DFT results

HfO2 (Pca21), F on O's site next to La on Hf's site, charge -1, spin 1/2, on the O site with 3 Hf at a mean 2.10 Å, about C1 symmetry, nucleus: Hf with 7 O at 2.05 to 2.25 Å, 3.14 Å from the atom with the most spin | PBEsol on HSE06 geometries (remark: hardly checked against measurements for such a metal; this charge is never the stable one; the electron may be partly the host's own; the orbital term is left out, and may be large; the isotropic part lacks core polarization) | ¹⁷⁷Hf isotropic hyperfine parameter a_iso: 6.61 MHz | dipolar ¹⁷⁷Hf hyperfine coupling constant T (A∥ = a_iso + 2T): 8.41 MHz